Computed values

Compound & Case & Theory & Remark & Result \\
\hline
ZrCp(NMe2)3 adsorbed on bare rutile TiO2(110) & molecular adsorption, coverage 0.87 nm⁻² & HSE06-D3//r2SCAN+rVV10 & not checked against measurements; depends on the slab's thickness; at best metastable, as a reacted form is lower in r2SCAN+rVV10 & ΔE$_{ads}$ (negative means binding) -1.74 eV \\
CH3CN adsorbed on Cu(111) & - & rev-vdW-DF2 & this method missed its lab check & binding energy to the surface (negative if bound) -0.48 eV; formation energy (gas-phase references: CH$_{4}$, NH$_{3}$, H$_{2}$) 2.93 eV \\
NH$_{3}$ on bare wurtzite-structured ZnO(10$\bar{1}$0) & molecular adsorption, coverage 0.75 nm⁻² & r2SCAN+rVV10 & - & ΔE$_{ads}$ (negative means binding) -1.46 eV \\
CoCp(CO)2 adsorbed on dried amorphous SiO2, with strained, exposed Si and 1.4 free OH per nm² & molecular adsorption, coverage 0.69 nm⁻² & ωB97M-V//r2SCAN+rVV10 & the same calculation in r2SCAN+rVV10 missed its lab check; one small patch, and a learned potential made the glass; the surface is metastable, as it has a lower form; at best metastable, as a reacted form is lower in r2SCAN+rVV10 & ΔE$_{ads}$ (negative means binding) -0.86 eV \\
oxygen adatom on a clean iridium (111) surface & θ = 0.98 nm⁻² & r2SCAN+rVV10 & this method missed its lab check & ΔE$_{ads}$ (negative means binding) -4.79 eV; adsorption energy relative to ½ O$_{2}$ -1.96 eV \\
Si$_{3}$H$_{8}$ surface species on a TaSi$_{2}$(10$\bar{1}$2) slab with silicon termination & - & RPBE//rev-vdW-DF2 & the same calculation in rev-vdW-DF2 missed its lab check; some starts fell apart, so it may be short-lived & binding energy to the surface (negative if bound) -0.08 eV; formation energy with SiH$_{4}$(g) and H$_{2}$(g) as reference states 0.12 eV \\
iPrOH adsorbed on Si0.5Ge0.5(100), with OH on each dimer's Si and H on its Ge, on alternate sides of the row & molecular adsorption, coverage 0.82 nm⁻² & rev-vdW-DF2//r2SCAN+rVV10 & not checked against measurements; one random arrangement of the alloy & ΔE$_{ads}$ (negative means binding) -0.75 eV \\
Al(C$_{2}$H$_{5}$)$_{2}$I surface species on an Al$_{3}$Ti(110) slab with aluminum termination & - & r2SCAN+rVV10//rev-vdW-DF2 & the same calculation in rev-vdW-DF2 missed its lab check; some starts fell apart, so it may be short-lived & binding energy to the surface (negative if bound) -1.44 eV; E$_{f}$ (vs. Al(s), CH$_{4}$(g), HI(g), H$_{2}$(g)) 0.66 eV \\
SiF2 adsorbed on bare W(110) & coverage 0.88 per nm², intact & r2SCAN+rVV10 & this method missed its lab check & ΔE$_{ads}$ (negative means binding) -3.04 eV \\
H2S adsorbed on GaN(0001), with NH2 on three in four of the top Ga atoms and NH3 on the rest & coverage 0.95 per nm², intact & RPA@PBEsol//r2SCAN+rVV10 & not checked against measurements; the slab has an unscreened polarization field & ΔE$_{ads}$ (negative means binding) -0.16 eV \\
acetylacetone (enol) adsorbed on Ge(100)-(2×1), with one H on each dimer atom & molecular adsorption, coverage 0.78 nm⁻² & HSE06-D3//r2SCAN+rVV10 & not checked against measurements & ΔE$_{ads}$ (negative means binding) -0.51 eV \\
adsorption structure of TiCl$_{4}$ on bare, non-hydroxylated m-HfO$_{2}$($\bar{1}$11) & molecular adsorption, coverage 0.76 nm⁻² & r2SCAN+rVV10 & not checked against measurements & ΔE$_{ads}$ (negative means binding) -3.10 eV \\